Simulation summary

crystal; symmetry; case; functional; maximum host-atom displacement [Å]
Al3Pt2Y; P-3m1, No. 164; neutral N interstitial (N_{i}), 54-atom host supercell; r2SCAN meta-GGA; 0.360
Mo8W; I4/mmm, No. 139; neutral O interstitial (O_{i}), 27-atom host supercell; r2SCAN meta-GGA; 0.260